Computed values

formula; system; theory; remark; mean bond distance of the stretching bonds [Å]
SiO2(101) (α-cristobalite, 4.9 single silanols/nm²); band of the O-H stretch of OH bonded to Si (one mode per cell) at the reacting site after the step Mg-O-H* + HfCl4 → Mg-O-HfCl3* + HCl (earlier: MgCp2 binds at O-H and loses Cp as CpH, then H2O replaces the grafted group's Cp with OH, releasing CpH), lateral cell size 1.6 nm²; DFT-PBEsol; the product may have lower forms; 0.971